Computed values

Cu solute at the fcc Al Σ3 (112)[1-10] STGB, 1.28 solute atoms per nm² / DFT-PBEsol (remark: the same calculation in r2SCAN missed its lab check) / solute segregation energy from its most stable site in bulk Al to the most favourable segregation site (negative for exothermic segregation): -0.26 eV